Simulation summary

According to HSE06, the (O$_{N}$ + H$_{i}$) complex in gallium mononitride (GaN) (total magnetization (μB): 0 for q = +2, 1 for q = +1, metastable minimum for q = +2) (remark: one charge is never the lowest (negative U); the pair isn't bound at some charges) has a (2+/+) CTL above the VBM of 2.90 eV and a (2+/+) CTL below the CBM of 0.31 eV.
At the r2SCAN level, the point defect Ta$_{Al}$ in Al$_{7}$BN$_{8}$ (Cm) (ordered-alloy cell, site 4b, N coordination number 4, mean interatomic distance to these N atoms 1.90 Å) (remark: this charge state isn't settled) shows a d$_{NN}$(Ta–N) at q = -2 of 2.04 Å and a tantalum displacement from the lattice site in the -2 charge state of 0.20 Å.
At the RPBE on r2SCAN geometries level, the molybdenum recoil atom in moly disulfide (MoS$_{2}$) (2H polytype, 6-fold S-coordinated, 150-atom supercell at 0 K, r2SCAN+rVV10 lattice constants, recoil along [-0.32 1 -0.68 -0.47], 16° from the nearest bond direction, impact parameter 0.7 Å to the S atom 2.3 Å ahead, single trajectory at a 22.6 eV recoil) (remark: not checked against measurements) shows a stored defect energy after relaxation of 5.85 eV.
At the r2SCAN ΔSCF on HSE06 geometries level, a Si atom (bonded to 3 O at 1.59 to 1.64 Å and 1 F at 1.62 Å; bonded to the added F; 0.5 Å into the amorphous SiO2 from the interface) at an O vacancy with added H and F (charge +2; 0.9 Å into the amorphous InGaZnO4 from the interface) in a stack of amorphous SiO2 on amorphous InGaZnO4 (model 2) (remark: atoms' shifts narrowly missed their lab check; one small model of the interface; the frozen core made Si's shifts 12% too large in test molecules) shows a Si 2p chemical shift from the average binding energy in the bulk-like region of the amorphous SiO$_{2}$ in the absence of the defect of 1.41 eV.
According to transition-state theory with Eckart tunneling on ωB97M-V//ωB97X-D3(BJ), RhH(CO)$_{4}$ + CF$_{3}$ → Rh(CO)$_{4}$ + CHF$_{3}$ (abstraction, gas phase) (remark: not checked against measurements; overstated, as the saddle lies below the reactants) has a log10 of the reaction efficiency k/k$_{coll}$ at 100 °C in the high-pressure limit of -4.1, a log10 of the reaction efficiency k/k$_{coll}$ at 200 °C in the high-pressure limit of -4.2, a log10 of the reaction efficiency k/k$_{coll}$ at 300 °C in the high-pressure limit of -4.4 and a log10 of the reaction efficiency k/k$_{coll}$ at 400 °C in the high-pressure limit of -4.4.
According to r2SCAN, F at a vacancy of Ru near Ru on Al's site in RuAl (Pm-3m) (remark: it's magnetic in only some functionals) has a relaxation volume V$_{rel}$ calculated with a supercell of 216 lattice sites of 4.1 Å^3, a shortest defect–Al distance of 1.95 Å and a Bader net charge of the fluorine atom forming the defect of -0.95 e.
According to B2GP-PLYP-D3(BJ)//ωB97X-D3(BJ), gaseous LaCp2(SiH3) (name: bis(cyclopentadienyl)(silyl)lanthanum) (remark: not checked against measurements) has a vertical ionization potential of 7.23 eV, an IE_ad (rearranged cation structure) of 6.66 eV, a vertical electron affinity EA_v of 0.60 eV, an adiabatic electron affinity of 0.75 eV and an anion vertical electron detachment energy (VEDE) of 0.73 eV.
At the r2SCAN ΔSCF on r2SCAN+rVV10 geometries level, a C atom (in a molecule with no bond to the surface; bonded to H, O and C) of intact adsorbed benzaldehyde on trimethylsilylated α-cristobalite SiO$_{2}$(101) (2.4 OSiMe3/nm², 2.4 OH/nm²) (surface concentration Γ = 0.61 nm⁻²) (remark: not checked against measurements; one of several forms of this termination; at best metastable, as a reacted form is lower; less sure, as electrons probably drifted into a level that the hole pulls down) shows a core-level C 1s binding-energy shift (relative to C bonded to H, O and C in gaseous benzaldehyde) of -0.65 eV and a final-state (screening) part of the C 1s shift (relative to C bonded to H, O and C in gaseous benzaldehyde) of -1.07 eV.
At the r2SCAN+rVV10 level, one Ar atom in amorphous Sc2O3 (at one cell's bottleneck, in a ring of 4 Sc and 4 O atoms, centred 1.15 Å from the nearest atom of the undisturbed glass, closest contact Ar to O 2.44 Å) (remark: not checked against measurements; a learned potential made the glass; bonds of the glass change; a lower path may be missing) shows a permeation energy barrier ΔE$_{perm}$ (top of the easiest pathway through the glass, with the free gas as zero) of 4.33 eV, a diffusion energy barrier ΔE$_{diff}$ (top of the easiest pathway through the glass, with the lowest-energy site as zero) of 3.21 eV and a ΔE$_{ZPE}$ for the barrier to permeation of 0.03 eV.
At the HSE06 level, the point defect V$_{B}$ in h-boron nitride (at the measured lattice, charge 0, spin 1/2, about C2v symmetry, nucleus: B with 3 N at 1.40 to 1.45 Å, 1.4 Å from the atom with the most spin, mean of 2 alike) (remark: may be spin-contaminated; in a test radical the isotropic part was over 25% off the all-electron value) shows a boron-11 hyperfine tensor eigenvalue closest to zero of 4.78 MHz, an intermediate-magnitude principal value of A(¹¹B) of -15.5 MHz, a principal ¹¹B hyperfine coupling constant with the largest absolute value of -18.0 MHz and a core-polarization correction to the ¹¹B Fermi-contact hyperfine coupling of 0.83 MHz.
At the r2SCAN level, Ti in place of an interfacial Ni atom in the NiAl(110)/Ru(0001) coincidence cell (area per solute 0.93 nm², surface cell ratio 8:15, relative rotation 30°, residual Ru strain -0.2% / -2.2%) (remark: not checked against measurements; an idealized interface, with no sites tried inside the Ru; the conductor would break within itself first) shows a free-surface segregation energy from a substitutional site in bulk NiAl, solute on the Ru fracture surface (negative if bound) of -1.53 eV.
According to HSE06, an O vacancy holding one H in amorphous In-Y oxide (In:Y = 5:1) (averaged over sites, E$_{F}$ = CBM, ½O$_{2}$ and ½H$_{2}$ references) (remark: a learned potential made the glass; not checked against measurements) has a formation energy at charge +1 of 3.22 eV.
At the LAK on r2SCAN geometries level, an In atom (bonded to 5 O; 2.85 Å from the defect) at interstitial H (charge +1; as a hydroxyl; nearest metals Zn at 2.4 Å, Zn at 2.5 Å, In at 2.6 Å, In at 2.9 Å and Zn at 2.9 Å) in amorphous InZnO_x (In/Zn = 1/3) (remark: such values missed their lab check, which had only other elements; a learned potential made the glass; includes a lasting rearrangement of the glass) shows a QCC C_Q for In-115 of 244 MHz.
At the RPBE on rescaled r2SCAN geometries level, one O atom captured by the N monovacancy in zirconium(III) nitride (ZrN) (Fm$\bar{3}$m) (relative to the defect-free crystal, O adjacent to 6 Zr, H$_{2}$O as O source and H$_{2}$ as by-product, pure N as reservoir for the removed N) (remark: not checked against measurements) shows an energy of solution ΔE$_{sol}$ (ZPE not included) of 0.94 eV and a ΔE$_{sol}$ (with r2SCAN ZPE correction) of 0.72 eV.
At the r2SCAN+rVV10//rev-vdW-DF2 level, the reaction Co(acac)3* + H* → Co(acac)2* + Hacac* on Co/Si-terminated CoSi2(110) (Hacac: acetylacetone (enol), acac: acetylacetonate) (remark: the same calculation in rev-vdW-DF2 missed its lab check; only an estimate, as no saddle converged) shows an activation barrier from reactants adsorbed at infinite separation of 1.03 eV.
At the ωB97X-D3(BJ) level, the homogeneous gas reaction of RhCl(PF₃)₂ with N₂O yielding RhOCl(PF₃)₂ and N₂ by transfer of an oxygen atom (remark: a species has a lower, rearranged form) shows a r(Rh–O) for the bond formed in the first product of 1.77 Å, a MBO of the newly formed Rh–O bond in product 1 of 1.43 and a Hirshfeld partial charge on the Rh atom of the first product of 0.21 e.
At the ωB97X-V level, the activated complex through which W(CH$_{3}$)F$_{5}$ and Al(CH$_{3}$)$_{3}$ exchange ligands in the gas phase to form W(CH$_{3}$)$_{2}$F$_{4}$ and Al(CH$_{3}$)$_{2}$F (S = 0 pathway, step 2 of 2) shows a length of the W–F bond that is cleaved in the reaction of 2.74 Å, a W–F Mayer BO (bond cleaved in the reaction) of 0.11, a length of the Al–C bond that is cleaved in the reaction of 2.82 Å, an Al–C Mayer BO (bond cleaved in the reaction) of 0.13, a separation of the tungsten and carbon atoms between which the reaction forms a bond of 2.16 Å and a MBO(W–C) for the bond formed during the reaction of 1.00.
According to ωB97M-V//r2SCAN+rVV10, the etch step HCl(g) → Cl (on 1 Y) + H (on 1 O) (HCl splitting its H-Cl bond, starting over Y and O) on hydroxylated bixbyite Y2O3(111), with 3.1 bridging OH per nm² (1.94 nm² slab cell) (remark: not checked against measurements) has an energy change from the separated reactants to the product of -2.29 eV.
At the RPBE//r2SCAN+rVV10 level, the reaction WF6 → WF5* + F* (dissociative adsorption) on InAs(110) clean surface (in-plane supercell area 1.57 nm²) (remark: r2SCAN+rVV10 missed its lab check on barriers) shows an activation energy with respect to the adsorbed reactant of 0.83 eV, a relative energy of the transition state (zero = separated reactants) of 1.33 eV, a ΔE‡_rev of 0.65 eV and a ΔE‡_overall, largest rise from any state to a subsequent one of 1.33 eV.
At the PBEsol on r2SCAN geometries level, Zr on Si's site in Ni3Si (Pm-3m) (rich limits set by the pure elements or spontaneous vacancies, ignoring other compounds) (remark: not checked against measurements) shows a heat of solution of bulk zirconium at the Ni-rich limit of -1.14 eV and a heat of solution of bulk zirconium at the Si-rich limit of 0.98 eV.
According to r2SCAN + one-dimensional multiphonon theory with HSE06 coupling, the point defect S$_{O}$ in beta-gallium sesquioxide (3-coordinate O site, mean O–Ga bond length 1.91 Å, spin-only moments 0 μB (charge +2) and 1 μB (charge +1)) (remark: one charge is never the lowest (negative U); one vibration describes it poorly; from an extrapolated curve; other routes probably dominate; such values missed their lab check badly, and real capture can be far faster) has a direct MPE electron capture cross section at 300 K (initial charge +2) of 1e-14 cm².
At the r2SCAN level, zirconium(IV) carbide (ZrC) (Fm$\bar{3}$m) (under (111)[11$\bar{2}$] shear, all other stress components relaxed) (remark: past the first instability in r2SCAN) shows a bond distance r_Zr–C (bond with the largest elongation, shear strain 17.5%) of 2.479 Å, a bond distance r_Zr–C (bond with the largest elongation, shear strain 21%) of 2.510 Å, a bond distance r_Zr–C (bond with the largest elongation, shear strain 24.5%) of 2.543 Å, a bond distance r_Zr–C (bond with the largest elongation, shear strain 28%) of 2.577 Å, a bond distance r_Zr–C (bond with the largest elongation, shear strain 31.5%) of 2.613 Å and a bond distance r_Zr–C (bond with the largest elongation, shear strain 35%) of 2.651 Å.
According to harmonic transition-state theory on optB88-vdW//rev-vdW-DF2, the reaction NH3* → NH2* + H* on Ir(111) precovered with 1.2 (Cp) per nm² (1.61 nm² cell) (remark: the same calculation in rev-vdW-DF2 missed its lab check on clean surfaces' barriers) has a log10 of the forward rate constant in s⁻¹ at 200 °C of 1.4, a log10 of the forward rate constant in s⁻¹ at 300 °C of 3.3, a log10 of the forward rate constant in s⁻¹ at 400 °C of 4.7 and a log10 of the site-normalized backward rate constant in s⁻¹ at unit coverages, 300 °C of 5.5.
According to DLPNO-CCSD(T)/CBS//B3LYP-D4 plus ωB97M-V/SMD solvation, the aqueous oxidation of the Si-Si bond of SiH2(SiH3)-SiH3 (a cluster model of silicon) by H2O2 (no further explicit waters, etchant at 1 mol/L, one-step oxidation) (remark: this method missed its lab check) has a G$_{rel}$ of the reactant complex (RC) at 25 °C, with the infinitely separated reactants set to zero of 26.6 kJ mol⁻¹, a Gibbs energy of the transition state relative to the separated reactants (2 Si-O bonds form, Si-Si breaks and O-O breaks, 25 °C) of 168.1 kJ mol⁻¹ and a relative Gibbs energy of the post-reaction complex (25 °C, separated reactants as zero) of -484.9 kJ mol⁻¹.